| Compound | Symmetry | System | Functional | Energy of cleavage [J m-2] |
|---|---|---|---|---|
| BiSbTe3 | C2/m | sheet, 1 layer | PET-OMAD-S+D3(BJ) (machine-learned potential) | 0.75 |
| Sn3ZnO4 | Pmm2 | sheet, 2 layers | r²SCAN+D3(BJ) | 0.43 |
| Ge<sub>2</sub>P<sub>3</sub>Si | No. 8 | nanosheet, 2 layers | PBE+D3(BJ) | 0.47 |
| 1T-FeCl2 | P-3m1 | sheet, 3 layers | rev-vdW-DF2 | 0.25 |
| Hf<sub>3</sub>S<sub>8</sub>Zr | No. 12 | nanosheet, 2 layers | PBE+D3(BJ) | 0.42 |
| TaWS4 | Cm | sheet, 4 layers | r²SCAN+D3(BJ)-ATM | 0.35 |
| Bi<sub>2</sub>MnTe<sub>4</sub> | No. 166 | nanosheet, 2 layers | r²SCAN+D3(BJ) | 0.31 |
| NbS<sub>2</sub>Se<sub>2</sub>Sn | No. 6 | nanosheet, 3 layers | PBE+D3(BJ) | 0.42 |